Q: What does rev-vdW-DF2 give for ordered HfSTe0.25Se0.75 (Cm) (remark: doubtful: it includes the strain energy of another functional's geometry)?
A: The energy of mixing from HfSSe and HfSTe in the P21/m structure is 3.669 meV/atom.

Task: estimate the MACE-MPA-0 (machine-learned potential) result for ordered HfSTe0.5Se0.5 (Pm) (remark: doubtful: it includes the strain energy of another functional's geometry).
Answer: energy of mixing from HfSSe and HfSTe in the P21/m structure -1.265 meV/atom